Computed values

Task: estimate the HSE06 on r2SCAN+rVV10 geometries result for layered hexagonal (held flat) Al0.67Sc0.33N with Y on 16.7% of the cation sites (clamped to the wurtzite phase's (0001) plane at -2% biaxial strain, one quasi-random Al24Sc16Y8N48 cell) (remark: not checked against measurements).
Answer: energy relative to the wurtzite film 280.2 meV per formula unit

Q: What does ωB97M-V/SMD//B3LYP-D4 give for the aqueous cleavage of the Ge-Ge bond of Ge(OH)-Ge at a corner of a ten-atom cage cut from germanium and capped with H, as on a (111) face (a cluster model of germanium) by water (neat H₂O, associative path, 3 added explicit H₂O) (remark: this method missed its lab check)?
A: The Gibbs energy of the reactant complex relative to the separated reactants (25 °C) is 10.7 kJ/mol, the Gibbs energy of the first intermediate relative to the separated reactants (adduct, 25 °C) is 136.3 kJ/mol, the Gibbs energy of the second intermediate relative to the separated reactants (with the bond broken and a new group on the center, 25 °C) is 139.5 kJ/mol, the Gibbs energy of the third intermediate relative to the separated reactants (with the bond broken and a new group on the center, 25 °C) is 136.0 kJ/mol and the Gibbs energy of the product complex relative to the separated reactants (25 °C) is 21.6 kJ/mol.

Q: What does LAK on r2SCAN geometries give for a Zn atom (with a share of the trapped electrons; neighbours O at 1.99, 2.03 and 2.07 Å; nearest metal Ga at 2.49 Å; 1.48 Å from the defect) at an O vacancy with one H 3.6 Å away (charge -1; as H on metal; the missing O was bonded to 3 In and 1 Ga; the metals nearest to the vacant site are Zn at 1.5 Å, Ga at 1.6 Å, In at 2.5 Å, Zn at 2.8 Å and Zn at 3.5 Å) in amorphous In-Ga-Zn-O (In:Ga:Zn = 3:1:2) (remark: such values missed their lab check; a learned potential made the glass; it may ionize in a larger cell; metals trap two of the electrons, and in HSE06 such forms are almost never as stable as charge +1)?
A: The quadrupole coupling C_Q of ⁶⁷Zn is -13.4 MHz and the field-gradient asymmetry η is 0.33.

Q: What does TASK give for interstitial O near the Si(001)/HfO2 interface (0.5 Å into the amorphous HfO2 from interface 1, the upper (001) face of Si against HfO2, bonded to 1 Hf + 2 Si at charge 0, bonded to 1 Hf + 1 Si at charge -2) (remark: one site in one model; one charge is only metastable; includes a wider rearrangement of the stack; the defect moves or rebonds away from this site; not converged with the cell's size; the same calculation in HSE06 missed its lab check)?
A: The transition level above valence band of Si (0/-2) is 1.42 eV.

Task: estimate the r2SCAN-D4//ωB97X-D3(BJ) result for the gas-phase dissociative ionization e⁻ + ScCl2(OtBu) → ScCl(OtBu) + Cl⁺ + 2 e⁻ (remark: not checked against measurements).
Answer: thermochemical threshold energy at 0 K 18.33 eV

Task: estimate the r2SCAN+rVV10 result for the reaction B-N-H* + AlCl3 → B-N-AlCl2* + HCl (next cycle's ligand exchange; following N-H* + BCl3 → N-BCl2* + HCl and then N-BCl2* + NH3 → N-BCl(NH2)* + HCl and then N-BCl(NH2)* + NH3 → N-B(NH2)2* + HCl; the grafted B is bonded to one NH of the surface) on β-Si3N4(0001) surface with 6.0 NH2/nm² and 6.0 NH/nm² (cell area 1.50 nm²) (remark: so low a frequency is only rough).
Answer: lower bound on the transition state's imaginary frequency 27 cm-1

Q: What does transition-state theory on r2SCAN+rVV10 give for a F adatom on Pt(100) (remark: this method missed its lab check on barriers; a lower route may have been missed)?
A: The rate per path of hopping in the easiest direction (25 °C) is 2.8e+08 s⁻¹, the rate per path of hopping in the easiest direction (100 °C) is 2.4e+09 s⁻¹, the rate per path of hopping in the easiest direction (250 °C) is 2.6e+10 s⁻¹ and the rate per path of hopping in the easiest direction (400 °C) is 9.9e+10 s⁻¹.

Q: What does r2SCAN+rVV10 give for antipolar orthorhombic (Pbca) ZrO2 with In on 6.25% of the cation sites and compensating vacancies on 1.56% of the O sites (clamped to the polar phase's (001) plane at -2% biaxial strain, in its own lowest orientation, one quasi-random Zr30In2O63 cell) (remark: not checked against measurements)?
A: The energy relative to the polar Pca21 film is -42.4 meV per formula unit.

Task: estimate the DFT-HSE06 result for a Mg–Mg defect pair (MgB–MgB) in h-boron nitride [P6_3/mmc] (at the measured lattice, charge -1, spin 1/2, about C1 symmetry, nucleus: N with 3 B at 1.41 to 1.48 Å, 2.42 Å from the atom with the most spin) (remark: this charge is never the stable one).
Answer: principal ¹⁴N hyperfine value (smallest in size) 4.66 MHz, principal ¹⁴N hyperfine value (middle in size) 4.93 MHz, principal ¹⁴N hyperfine value (largest in size) 9.68 MHz and core-polarization part of the isotropic ¹⁴N hyperfine coupling -1.22 MHz

Q: What does DFT-r2SCAN give for an O atom (bonded to 1 In and 3 Zn; 3.05 Å from the defect) at an O vacancy (charge 0; the missing O was bonded to 2 In and 1 Zn; nearest metals In at 2.0 Å, In at 2.1 Å, Zn at 2.6 Å, Zn at 2.8 Å and Zn at 3.4 Å) in indium zinc oxide (amorphous, 1 In per 3 Zn) (remark: not checked against measurements; a learned potential made the glass; it may ionize in a larger cell; with the core hole its sign may differ)?
A: The initial-state O 1s binding-energy shift (relative to its element's mean in the defect-free film) is 0.23 eV and the initial-state O 1s binding-energy shift (relative to the same atom without the defect) is 0.00 eV.

Task: estimate the DFT-r2SCAN result for Bi migration by the vacancy mechanism in NiAl [Pm-3m] (starting from Bi on Ni's site and a vacancy of Ni, whose lowest pair has Bi moved to Al's site) (remark: this method missed its lab check; may not be converged with the cell's size; an upper bound).
Answer: activation energy of diffusion at a fixed vacancy concentration 1.74 eV

Task: estimate the ωB97X-D3(BJ) result for the transition state of the gas-phase ligand exchange MoHCp(CO)3 + AlCl3 → MoCpCl(CO)3 + AlHCl2 (singlet path).
Answer: magnitude of the imaginary frequency 252 cm-1 and total Hirshfeld charge on the first reactant's atoms 0.41 e

Task: estimate the r2SCAN+rVV10 result for the reaction Zr(tfac)* + 3 F* → Zr vacancy + ZrF3(tfac)(g) (tfac = trifluoroacetylacetonate) at a top Zr atom (originally bonded to 6 F; already out on the surface, 6.4 Å from its lattice site) on ZrO2(-111) (monoclinic, fluorinated surface, 18.0 F/nm²) (with surface reconstruction, 1.33 nm² surface cell) (remark: not checked against measurements; the surface has many rebuilt forms, and lower ones may exist; the surface is metastable, as it has a lower form).
Answer: desorption energy of the etch product 3.40 eV

Task: estimate the harmonic transition-state theory on rev-vdW-DF2 result for the elementary step Ru(C2H5)(CO)2* + * → Ru(CO)2* + C2H5* on Ru(0001) (remark: this method missed its lab check on barriers; a ligand is bound by another atom than usual).
Answer: log10 of the backward rate constant in s⁻¹ (300 °C, per site at unit coverages) 6.0

Task: estimate the PBE0-D3(BJ)/SMD//B3LYP-D4 result for the wet-etch step in which H3PO4 in water breaks the Ga-N bond of the GaN cluster model Ga(OH)2(H2O)-NHGa(OH)2(H2O) (3 additional explicit waters, etchant concentration 1 mol/L, via initial coordination of the entering group to the metal) (remark: this method missed its lab check; includes the metal's uptake of water; the metal may hold too few waters; forms with a further bridge, which can be much lower, were left out).
Answer: Gibbs energy of the product complex relative to the separated reactants (25 °C) -54.3 kJ/mol

Task: estimate the ωB97M-V/SMD//B3LYP-D4 result for Si-H scission in the SiGe cluster model SiH(GeH3)2-H by HF in the presence of H3O⁺ in water (3 additional explicit water molecules, 1 M preassociated etchant, direct pathway without adduct formation) (remark: this method missed its lab check; the change with temperature is unreliable).
Answer: Gibbs energy barrier at 80 °C (largest rise from the reactants or any minimum reached first) 110.5 kJ/mol and log10 of the Eyring rate per bond in s⁻¹ (80 °C, 1 mol/L of preassociated etchant) -3.5

Task: estimate the DFT-r2SCAN result for an O atom (bonded to 2 In and 1 Ga at 1.83 to 2.12 Å) in amorphous In-Ga-Zn-O (In:Ga:Zn = 1:2:1) (defect-free quenched configuration #7) (remark: such values missed their lab check; a learned potential made the glass).
Answer: quadrupole coupling C_Q of ¹⁷O 5.02 MHz and field-gradient asymmetry η 0.44

Task: estimate the ωB97X-D3(BJ) result for gaseous Ir(N(CH3)2)(CO)4.
Answer: dipole moment 1.21 D

Task: estimate the r2SCAN+rVV10 result for a reconstructed α-cristobalite SiO2(101) with NH2, after replacing 3.7 NH2 per nm² by F (1.63 nm² supercell) (remark: the surface is metastable, as it has a lower form).
Answer: highest occupied level of the slab's upper half (relative to vacuum) -7.21 eV and lowest unoccupied level of the slab's upper half (relative to vacuum) -1.71 eV

Task: estimate the DFT-PBEsol result for an α-In2Se3-structured AlGaS2Se monolayer ordered S-Al-Se-Ga-S from its bottom face (AbBaC stacking (polar), lattice optimized for this stacking, energy zero at the polar form with the 4-fold metal below) (remark: not checked against measurements).
Answer: energy relative to the polar form -14.95 meV per 5-atom cell

Q: What does HISS give for a Si vacancy near the interface of Si4O5N2 on Si(001) (3.4 Å into the Si from interface 1, at a site bonded to 4 Si) (remark: one site in one model; one charge is only metastable; a nearby site is lower; a lower state of another sort isn't counted; not converged with the cell's size; the same calculation in HSE06 missed its lab check)?
A: The transition level above valence band of Si (-1/-2) is 1.50 eV.

Q: What does DFT-r2SCAN give for La-site C (CLa) in hexagonal lanthanum(III) oxide [P-3m1] (spin-polarized, total moment 1 μB at charge state -4 and 0 μB at charge state -5) (remark: the same atoms are lower as another defect; an unsure charge correction)?
A: The mass-weighted displacement ΔQ between the charge states (-4/-5) is 4.10 amu^½ Å and the largest displacement of an atom between the charge states (-4/-5) is 0.39 Å.

Task: estimate the r2SCAN on r2SCAN+rVV10 geometries result for the reaction Nb-O + H2S → Nb-SH + H-O of one molecule with one Nb-O bond in Nb2O5 (amorphous) (site selected as typical, Nb–O distance 2.01 Å, first shell of 5 O for the attacked Nb and 2 Nb for the leaving O, Nb–O–Nb = 141°) (remark: barely checked against measurements; a learned potential made the glass; probably about 0.2 eV too low, to judge by coupled cluster on molecules; the search is unsure in glasses with a metal; the attacked bond doesn't fully break).
Answer: transition-state energy (relative to the free gas and the empty glass) 1.39 eV

Task: estimate the HSE06 on r2SCAN geometries result for a Zn atom (neighbours O at 1.95, 2.01, 2.03 and 2.15 Å; nearest metal Zn at 2.73 Å; 5.11 Å from the defect) at an O vacancy holding one H (charge 0; as H on metal; the missing O was bonded to 2 Ga and 1 Zn; nearest metals Ga at 1.7 Å, Zn at 2.0 Å, Ga at 2.9 Å, Zn at 3.0 Å and Zn at 3.3 Å) in gallium zinc oxide (amorphous, 1 Ga per 5 Zn) (remark: a learned potential made the glass; it may ionize in a larger cell; this form is never the stable one in HSE06).
Answer: net s spin on the atom (in its PAW sphere) 0.003 electrons, net p spin on the atom (in its PAW sphere) 0.002 electrons and net d spin on the atom (in its PAW sphere) 0.000 electrons